Calculations on FeNiSi₂ (P2₁) with r²SCAN yield a formation enthalpy of -0.39 eV/atom.
With r²SCAN, we obtain for LiCo(PO4)F (P-1) a formation enthalpy of -2.19 eV/atom.
With r²SCAN+rVV10, we obtain for LiTe (P4₂/mnm) (spin-unpolarized) a formation enthalpy of -0.80 eV/atom.
Calculations on Ba2CeSbO6 (C2/m) with r²SCAN yield a formation enthalpy of -2.87 eV/atom.